Calculated properties

Within PBEsol+DMFT, half-Heusler TiPtGe in F-43m (-3% biaxial strain in the (110) plane) is found to have a largest long-lived d-shell local moment in the paramagnetic state of 0.043 μ_B and a largest unscreened (instantaneous) d-shell local moment of 1.574 μ_B.